{"compound": "BaSrTi2O6", "space_group": "P4mm", "system": "+1% biaxial strain in the (110) plane", "method": "PET-OMAD-S (machine-learned potential)", "strain-induced change in total energy [meV atom⁻¹]": 1.993, "average in-plane stress (σxx + σyy)/2 (tensile > 0) [GPa]": 2.584}
{"compound": "MgCaB₈", "space_group": "Pmn2₁, No. 31", "system": "-1.5% (001) biaxial strain", "method": "PET-OMat-S (machine-learned potential)", "strain-induced change in total energy [meV atom⁻¹]": 4.623, "average in-plane stress (σxx + σyy)/2 (tensile > 0) [GPa]": -5.465}